DFT results

formula & system & functional & remark & shortest bond length Mo-Mo [Å] & longest bond length Mo-Mo [Å] & shortest bond length Mo-F (to the adsorbate) [Å] & longest bond length Mo-F (to the adsorbate) [Å] \\
\hline
bare Mo(110) slab & surface Mo atom (bonded to 10 Mo, and to 2 F of the adsorbate; 0.1 Å above the adsorbate-free surface's top heavy atom) beside reacted ClF3 (split into Cl (on Mo) and 3 × F (on Mo)), coverage 0.89 per nm² & r²SCAN+rVV10 & other products may be lower & 2.62 & 3.22 & 2.27 & 2.28 \\